{"compound": "surface reaction CH₃CH₂C(O)CHCCCH(ads) + O(ads) → CH₂CH₂C(O)CHCCCH(ads) + OH(ads) on Ir(100)", "method": "harmonic transition-state theory on r2SCAN+rVV10//rev-vdW-DF2", "remark": "the same calculation in rev-vdW-DF2 missed its lab check on barriers; a lower path, on which other bonds change too, may exist", "200 °C forward rate constant per site at unit coverages, log10(k/s⁻¹)": 0.0, "300 °C forward rate constant per site at unit coverages, log10(k/s⁻¹)": 2.2, "400 °C forward rate constant per site at unit coverages, log10(k/s⁻¹)": 3.7, "log10 kb (s⁻¹ per site, unit coverages) at 300 °C": -1.9}
{"compound": "IrSi (iridium monosilicide)", "space_group": "Pnma", "system": "vacancy-mediated migration of In, on Si's site, paired with a vacancy of Si, axes b < a < c", "method": "r2SCAN", "remark": "this method missed its lab check; an upper bound", "activation energy of diffusion at a fixed vacancy concentration [eV]": 1.04}
{"compound": "hydroxylated anatase TiO2(001), with 4.7 terminal OH per nm²", "system": "reacted XeF2 (split into Xe (with no bond to the surface) and 2 × F (on Ti)), coverage 0.78 per nm²", "method": "r2SCAN on r2SCAN+rVV10 geometries", "remark": "the real surface's full reconstruction is left out; other products may be lower", "vacuum-level shift upon adsorption (vs. the adsorbate-free surface) [eV]": 0.33}
{"compound": "cubic diamond (carbon)", "system": "substitutional Pd atom (Pd_C), net spin 1 μB at charge +1 and 2 μB at charge 0", "method": "HSE06", "remark": "the spin is unsure", "transition level ε(0/+) measured from the VBM [eV]": 2.24, "transition level ε(0/+) measured down from the CBM [eV]": 3.05}
{"compound": "corundum (alumina)", "system": "Mg–Zr complex (Mg_Al–Zr_Al), charge +1, spin 1/2, about C1 symmetry, nucleus: Al with 6 O at 1.81 to 2.01 Å, 1.84 Å from the atom with the most spin", "method": "DD-PBE0 on HSE06 geometries", "²⁷Al CQ [MHz]": -3.41, "Voronoi atomic spin population ρ [electrons]": -0.010}
{"compound": "α-In₂Se₃-type monolayer In₂S₂Se (S-In-Se-In-S, bottom to top)", "system": "relaxed from a polar start, fourfold metal below and sixfold above", "method": "HSE06 on r2SCAN+rVV10 geometries", "remark": "not checked against measurements; another form is lower than the polar one", "calculated bandgap [eV]": 1.58}
{"compound": "interstitial O near the interface of amorphous SiO₂ on amorphous InGaZnO₄ (model 2)", "system": "1.9 Å into the amorphous SiO2 from interface 2, bonded to 1 O at charge +1, bonded to 1 In + 1 Si at charge -2", "method": "HSE06", "remark": "one site in one model", "total spin magnetization in charge state 0 [Bohr magnetons]": 0.00, "nearest-neighbour distance of the O atom (O–O), q = 0 [Å]": 1.454, "IAO atomic charge of O for the defect in charge state 0 [e]": -0.47}
{"compound": "initially bare β-Si3N4(10-10), then modified (added HF: 6.8 per nm²)", "system": "recoil ejection of NH3 from the surface, kick along the outward normal to the group NH3 as a whole, which has no covalent bonds to the surface and whose N lies 0.69 Å below the highest atom, 1.32 nm² cell at 0 K", "method": "r2SCAN molecular dynamics", "remark": "not checked against measurements; may be off, as the trajectory didn't conserve energy well", "estimated outward kinetic energy of the ejected NH₃ after a recoil of 0.4899 eV [eV]": 0.01}
{"compound": "second intermediate in the aqueous cleavage of the Sn-O bond of Sn(OH)₂F-OSn(OH)₃ (a cluster model of SnO₂) by H₂O₂ (keeping its O-O bond)", "system": "3 further explicit waters, etchant at 1 mol/L, a path on which the metal first binds the new group; at this point: with the bond whole and a new group other than water on the metal", "method": "B3LYP-D4/C-PCM", "Sn–O distance to the leaving group [Å]": 2.095}
{"compound": "amorphous SiO₂ with an amorphous Al₂O₃ overlayer", "system": "Si atom (bonded to 3 O at 1.64 Å and 1 Si at 2.50 Å; 1.3 Å from the defect's centre; 1.9 Å into the amorphous SiO2 from the interface) at an O vacancy (charge 0; 2.9 Å into the amorphous SiO2 from the interface) in a stack", "method": "PBEsol ΔSCF on HSE06 geometries", "remark": "atoms' shifts narrowly missed their lab check; one small model of the interface; the frozen core made Si's shifts 12% too large in test molecules", "change in the same atom's Si 2p binding energy on introducing the defect [eV]": -0.27, "initial-state contribution to the Si 2p core-level shift relative to the same atom without the defect [eV]": 0.25, "contribution of final-state screening to the silicon 2p XPS shift compared with the same atom without the defect [eV]": -0.52}
{"compound": "wurtzite GaN with Gd on 33.3% of the cation sites", "system": "(0001) film at +3% biaxial strain, one quasi-random Ga32Gd16N48 cell, uniform polarization reversal through the layered hexagonal structure", "method": "LDA", "switched charge density along c divided by two (Ps) [μC cm⁻²]": 93.9}
{"compound": "ZnO(0001) (wurtzite, hydroxylated, 5.6 bridging OH/nm²)", "system": "F atom (bonded to Zn of the surface) of reacted ClF3 (split into ClF2 (on O and Zn) and F (on Zn)), coverage 0.92 per nm²", "method": "r2SCAN ΔSCF on r2SCAN+rVV10 geometries", "remark": "not checked against measurements; the slab has an unscreened polarization field; other products may be lower", "core-level F 1s binding-energy shift relative to F bonded to Cl in gaseous ClF₃, a mean over 3 such atoms [eV]": -6.42, "initial-state effect on the fluorine 1s binding-energy shift with respect to F bound to Cl in gas-phase ClF₃, an average over 3 such atoms [eV]": -4.84, "ΔEFS(F 1s) relative to the mean over 3 F atoms bonded to Cl in gaseous ClF₃ [eV]": -1.58}
{"compound": "a-InGaO (In:Ga = 1:2)", "system": "O atom (neighbours Ga at 1.83 Å (which has 4 O), Ga at 1.84 Å (4 O), In at 2.16 Å (4 O); 3.11 Å from the defect) at an O vacancy holding one H (charge 0; as H on metal; the missing O was bonded to 1 In and 2 Ga; nearest metals Ga at 1.7 Å, In at 2.1 Å, Ga at 2.4 Å, In at 3.0 Å and Ga at 3.6 Å)", "method": "HSE06 on r2SCAN geometries", "remark": "not checked against measurements; a learned potential made the glass; it may ionize in a larger cell; this form is never the stable one in HSE06", "isotropic hyperfine interaction constant of the ¹⁷O nucleus [MHz]": -56.6, "smallest-magnitude principal value of the ¹⁷O hyperfine tensor [MHz]": -49.6, "oxygen-17 principal hyperfine parameter A of intermediate magnitude [MHz]": -49.7, "largest-magnitude principal value of the ¹⁷O hyperfine tensor [MHz]": -70.4}
{"compound": "tetragonal strontium titanate", "system": "Au on the Ti site (Au_Ti), charge -2, spin 1/2, about C1 symmetry, nucleus: Ti with 6 O at 1.84 to 2.07 Å, 3.87 Å from the atom with the most spin", "method": "PBEsol on HSE06 geometries", "remark": "hardly checked against measurements for such a metal; this charge is never the stable one; some of the distortion may be the host's own", "isotropic hyperfine parameter a for ⁴⁷Ti [MHz]": -5.56, "⁴⁷Ti anisotropic hyperfine coupling b (A∥ = a + 2b) [MHz]": -1.47}
{"compound": "Cu (copper)", "space_group": "Fm3̄m", "system": "(111) cleavage through a layer of substitutional Al on Cu sites, 18.09 Al per nm² or 1 per primitive cell of the plane, neutral cell, cut between atomic planes 2.06 Å apart", "method": "r2SCAN+rVV10 on r2SCAN geometries", "remark": "not checked against measurements", "relaxed work of separation W_sep (both surfaces combined) [J m-2]": 3.01}
{"compound": "carbon-doped GaAlAs₂ (P-4m2) containing 6.8×10²⁰ cm⁻³ of substitutional C_As (3.12% of that sublattice)", "system": "ordered alloy, periodic array of neutral dopants, at the undoped r2SCAN lattice, no spin-orbit coupling", "method": "r2SCAN", "remark": "not checked against measurements", "energy difference between the valence band edge and the Fermi level (Ev − EF) [eV]": 0.176, "energy difference between the conduction band edge and the Fermi level (Ec − EF) [eV]": 1.593}
{"compound": "4H-silicon carbide", "system": "C–vacancy complex (C_Si–V_Si), on the hexagonal site of Si and the hexagonal site of Si, net spin 1 μB at charge +1 and 0 μB at charge 0", "method": "r2SCAN", "remark": "the same atoms are lower as another defect; may be a broken-symmetry spin state; the spin is unsure; such values missed their lab check", "effective phonon energy ħΩ in charge state +1, along the +1/0 configuration coordinate [meV]": 37, "E_rel (q = 0, from the q = +1 geometry) [eV]": 0.48, "electron–phonon coupling strength (Huang–Rhys factor) in charge state 0, from the geometry of charge state +1": 6.6, "effective phonon energy ħΩ in charge state 0, along the +1/0 configuration coordinate [meV]": 66, "0 K emission peak width (FWHM) for capture of a CBM electron by the +1 charge state [eV]": 0.46}
{"compound": "gas-phase dissociative ionization e⁻ + Si(OMe)2(OiPr) → Si(OMe)(OiPr)⁺ + OCH3 + 2 e⁻", "method": "CCSD(T)//ωB97X-D3(BJ)", "remark": "not checked against measurements", "minimum energy thermochemically required for the reaction at 0 K [eV]": 11.25}
{"compound": "missing nitrogen atom near the interface of Al₀.₅Ga₀.₅N coherently grown on GaN(0001)", "system": "1.6 Å into the GaN from interface 1, the Ga face, (0001), of GaN against Al0.5Ga0.5N, at a site bonded to 4 Ga", "method": "HISS", "remark": "one site in one model; the same calculation in HSE06 missed its lab check", "Hubbard U of the defect level, U_eff, with q = +2 as the middle charge state [eV]": -0.05, "Hubbard U of the defect level, U_eff, with q = +1 as the middle charge state [eV]": 2.77, "Hubbard U of the defect level, U_eff, with q = 0 as the middle charge state [eV]": 0.06}
{"compound": "clean Mo(110)", "system": "C atom (bonded to H, 2 C and Mg; one of 2 alike) of intact adsorbed MgCp2, coverage 0.89 per nm²", "method": "r2SCAN on r2SCAN+rVV10 geometries", "remark": "partly dissociated, with a bond stretched by over 18%", "ground-state Bader charge of C [e]": -0.27, "increase in the adsorbate's Bader electron population with the core hole (an overestimate of the charge transfer)": 0.87, "range of initial-state C 1s core-level shifts among like atoms (max − min) [eV]": 0.13}
{"compound": "MoC (molybdenum monocarbide)", "space_group": "P6̄m2", "system": "vacancy-mediated migration of vanadium, on Mo's site, paired with a vacancy of Mo", "method": "optB86b-vdW on r2SCAN geometries", "remark": "not checked against measurements; activation energies built on it missed their lab check", "barrier to migration parallel to the (001) plane [eV]": 2.93, "upper bound on the barrier to 3D long-range migration, Em [eV]": 3.35, "peak energy of the highest impurity–vacancy exchange step, measured from the most strongly bound impurity–vacancy pair [eV]": 2.37}
{"compound": "splitting of chemisorbed HF into fluorine and hydrogen adatoms on Ru(0001) pre-covered by fluorine at 11.8 atoms/nm²", "system": "1.02 nm² cell", "method": "optB88-vdW//rev-vdW-DF2", "remark": "the same calculation in rev-vdW-DF2 missed its lab check on clean surfaces' barriers", "reverse barrier height, Eb,rev, from products at infinite separation on the surface [eV]": 0.57, "transition-state energy referenced to the vapor-phase reactant [eV]": 1.09}
{"compound": "Si (silicon)", "space_group": "Fd3̄m", "system": "He interstitial at the 90° Shockley partial dislocation, Burgers vector 1/6⟨112⟩, line along ⟨110⟩, glide plane (111), core structure: glide set, with the single-period reconstruction, one defect per 15.4 Å of line", "method": "HSE06 on r2SCAN geometries", "remark": "the same calculation in r2SCAN missed its lab check; the clean core has a lower form, which was corrected for", "Eb to the dislocation (Eb > 0 attractive), EF − E_VBM = 0.1 eV [eV]": 0.38, "Eb to the dislocation (Eb > 0 attractive), EF − E_VBM = 0.98 eV [eV]": 0.38}
{"compound": "a-InGaO (In:Ga = 2:1)", "system": "O atom (bonded to 1 In and 2 Ga; 3.05 Å from the defect) at interstitial H (charge -1; as a hydroxyl; nearest metals In at 2.5 Å, In at 2.7 Å, In at 2.7 Å, In at 2.7 Å and In at 2.8 Å)", "method": "r2SCAN", "remark": "not checked against measurements; a learned potential made the glass; metals trap two of the electrons, and in HSE06 such forms are almost never as stable as charge +1; includes a lasting rearrangement of the glass; without the cell's charged background, about 0.2 eV higher per unit of positive charge; with the core hole its sign may differ", "initial-state O 1s core-level binding energy shift relative to the O average in the defect-free film [eV]": 0.46, "ΔEB(O 1s, initial state) with respect to the same site in the defect-free cell [eV]": 0.09}